Calculations on Li2Ti2Ni2GaAl (space group P-4m2) with r2SCAN meta-GGA yield a formation energy of -0.49 eV per atom.
With r2SCAN+rVV10, we obtain for ordered Rb0.5K0.5NpCl4 (space group P-1) an electron density of states mass of 25 m_e, an effective density of conduction states at 300 K of 3.1e+21 per cm³, a distance to the next conduction band of its spin of 0.02 eV, a hole density of states mass of 15 m_e, an effective density of valence states at 300 K of 1.4e+21 per cm³ and a distance to the next valence band of its spin of 0.01 eV.